Simulation summary

## C5N4 in R3c, shear strain of +6.75% between the [1-100] and [11-20] directions
r2SCAN+D3(BJ) results
remark: doubtful
hole mass (harmonic mean over directions): 2.665 m_e

## AlB4N5 in I-4m2, (100) biaxial strain, ε = -0.5%
LAK results
hole mass (harmonic mean over directions): 0.965 m_e
energy relative to the unstrained cell: 1.092 meV/atom
mean in-plane stress, positive in tension: -4.504 GPa

## C8H7ClO2Ru in P-1, external pressure of 2 GPa
rVV10 results
remark: doubtful
hole mass (harmonic mean over directions): 3.826 m_e

## LaBi2O4Cl in P4/mmm, -0.5% biaxial strain in the (001) plane
PBEsol results
hole mass (harmonic mean over directions): 0.960 m_e
median energy of the optical transitions: 6.059 eV
energy relative to the unstrained cell: 0.703 meV/atom
mean in-plane stress, positive in tension: -1.096 GPa

## ZrMo2O8 in C2/m, uniaxial strain ε = -1.6% along [001]
vdW-DF-cx results
hole mass (harmonic mean over directions): 2.198 m_e

## Mn3WO6 in R-3, -1.5% uniaxial strain along [11-20]
rSCAN results
remark: not the ground state; doubtful
hole mass (harmonic mean over directions): 2.179 m_e

## Cs2NaLi2Br5 in P1, uniaxial strain ε = -1.5% along [100]
r2SCAN results
hole mass (harmonic mean over directions): 1.990 m_e

## C6H6N2OS2 in P21
LDA results
hole mass (harmonic mean over directions): 3.936 m_e

## Sr2CuGaO3S in P4/nmm, +1.8% shear strain between [001] and [110]
r2SCAN results
hole mass (harmonic mean over directions): 1.058 m_e
energy relative to the unstrained cell: 0.843 meV/atom
shear stress: 1.044 GPa

## Zn4SSe3 in Amm2, -1.5% axial strain along [010] at fixed cross-section
PBEsol results
hole mass (harmonic mean over directions): 0.278 m_e
energy relative to the unstrained cell: 2.009 meV/atom
uniaxial stress, positive in tension: -1.795 GPa

## B2S2O9 in C2, (001) biaxial strain, ε = +0.5%
rev-vdW-DF2 results
remark: doubtful
hole mass (harmonic mean over directions): 2.780 m_e

## NaSrTiNbO6 in F-43m
r2SCAN results
remark: doubtful
hole mass (harmonic mean over directions): 1.401 m_e

## HfSn3O8 in P2, external pressure of 3 GPa
mBJ results
remark: doubtful
hole mass (harmonic mean over directions): 2.822 m_e

## C5H10N2O7P2 in P-1, external pressure of 2 GPa
r2SCAN+D3(BJ) results
hole mass (harmonic mean over directions): 3.284 m_e

## TeBr in P-1
rev-vdW-DF2 results
remark: doubtful: it relaxed to a cell whose proportions differ from the given one's by over 8%
hole mass (harmonic mean over directions): 1.569 m_e

## Na2AgCuTe2 in P-6m2
PBEsol results
remark: doubtful: the gap is so narrow that the bands may be inverted
hole mass (harmonic mean over directions): 0.089 m_e

## elpasolite Cs2NaScCl6, under biaxial strain of +2% in the (001) plane, other dimensions fixed
HSE06 results
remark: doubtful
hole mass (harmonic mean over directions): 1.927 m_e

## RbTe in P-62m, external pressure of 0.5 GPa
GLLB-SC results
hole mass (harmonic mean over directions): 1.522 m_e

## Cs3SbF6 in R3, same cell size and shape as Rb3SbF6
MS-PBEl results
remark: doubtful
hole mass (harmonic mean over directions): 4.510 m_e

## CsNa2PO4 in I-42m
PBEsol results
remark: doubtful
hole mass (harmonic mean over directions): 1.929 m_e

## Au2SiSe3 in Cmc21
SCAN results
hole mass (harmonic mean over directions): 0.714 m_e

## C12H4F4Cl2O2 in P-1
LDA results
hole mass (harmonic mean over directions): 2.221 m_e

## KBaP in F-43m, under biaxial strain of +2.4% in the (110) plane, other dimensions fixed
rSCAN results
remark: doubtful
hole mass (harmonic mean over directions): 1.439 m_e

## Gd2CN2O2 in P-3m1, +0.75% biaxial strain in the (0001) plane
r2SCAN results
hole mass (harmonic mean over directions): 3.623 m_e
largest spin moment on one atom: 6.919 μB
energy relative to the unstrained cell: 1.028 meV/atom
mean in-plane stress, positive in tension: 1.494 GPa

## C16H10ZnN4O2 in P-1, at 1 GPa
r2SCAN+D3(BJ) results
hole mass (harmonic mean over directions): 1.976 m_e

## tetragonal LiYO2
PBEsol results
remark: doubtful
hole mass (harmonic mean over directions): 0.905 m_e

## CdZn4S2Se3 in Imm2
PBEsol results
hole mass (harmonic mean over directions): 0.274 m_e

## demicheleite-(Br) (BiSBr) in Pnma, +2.4% biaxial strain in the (010) plane
LDA results
remark: doubtful
hole mass (harmonic mean over directions): 1.366 m_e

## Ag4Cd2SnGeS8 in Pm, external pressure of 4.5 GPa
r2SCAN results
hole mass (harmonic mean over directions): 0.485 m_e

## SrTaBiO6 in P312
LMBJ results
hole mass (harmonic mean over directions): 5.774 m_e

## SiCl2F3I in Cmce
LDA results
hole mass (harmonic mean over directions): 1.359 m_e

## Al2B4NAs5 in Cm
r2SCAN results
remark: doubtful: the gap is so narrow that the bands may be inverted
hole mass (harmonic mean over directions): 0.307 m_e